Calculated properties

Calculations on orthorhombic AlSeCl in Pmmn, orthorhombic (at 2 gigapascals) with r2SCAN+D3(BJ) yield an atomic volume of 20.2 Å^3/atom.